formula & system & theory & remark & infrared band strength per cell for out-of-plane polarisation [km/mol] \\
\hline
(101) surface of α-cristobalite SiO2 with 4.9 Q³ silanols/nm² & band of the bend of OH bonded to Si (mixed with the C-C stretch of CH3 bonded to C; rock of CH3 bonded to C; 2 modes per cell) at the reacting site after the step O-SiMe3* + AlMe2(OiPr) → O-AlMe(OiPr)* + SiMe4 (earlier: SiMe3(NMe2) binds at O-H and loses NMe2 as HNMe2), 1.6 nm² cell & r2SCAN+rVV10 & not checked against measurements; the product may have lower forms & 32 \\